Computed values

the gas-phase dissociative ionization e⁻ + Ga(SiCl3)Cl2 → GaCl2⁺ + SiCl3 + 2 e⁻ by ωB97M-V//ωB97X-D3(BJ) (remark: not checked against measurements) -> 0 K thermochemical limit for the reaction 10.99 eV
gas-phase dissociative electron attachment e⁻ + MoCp2Br2 → MoCpBr2⁻ + Cp by ωB97M-V//ωB97X-D3(BJ) (remark: not checked against measurements) -> 0 K thermochemical limit for the reaction 0.77 eV
gas-phase dissociative ionization e⁻ + Ti(NHMe)4 → Ti(NHMe)3⁺ + NHMe + 2 e⁻ by ωB97M-V//ωB97X-D3(BJ) (remark: not checked against measurements) -> 0 K thermochemical limit for the reaction 9.30 eV
SO₂⁻ formation by electron attachment to gas-phase SO₃ with loss of a neutral oxygen atom by r2SCAN-D4//ωB97X-D3(BJ) (remark: not checked against measurements) -> 0 K thermochemical limit for the reaction 2.44 eV
the gas-phase dissociative ionization e⁻ + SiF2BrI → SiFBrI⁺ + F + 2 e⁻ by B2GP-PLYP-D3(BJ)//ωB97X-D3(BJ) (remark: not checked against measurements) -> 0 K thermochemical limit for the reaction 14.14 eV
the gas-phase ion-pair formation e⁻ + ZrCl(NMe2)2 → Zr(NMe2)2⁺ + Cl⁻ + e⁻ by B2GP-PLYP-D3(BJ)//ωB97X-D3(BJ) (remark: not checked against measurements) -> 0 K thermochemical limit for the reaction 7.37 eV
dissociative electron ionisation of an isolated ZrHF₃ molecule giving neutral ZrHF₂, F⁺ and 2 outgoing electrons by r2SCAN-D4//ωB97X-D3(BJ) (remark: not checked against measurements) -> 0 K thermochemical limit for the reaction 24.36 eV
gas-phase dissociative electron attachment e⁻ + InH(NMe2) → In(NMe2) + H⁻ by r2SCAN-D4//ωB97X-D3(BJ) (remark: not checked against measurements) -> 0 K thermochemical limit for the reaction 0.51 eV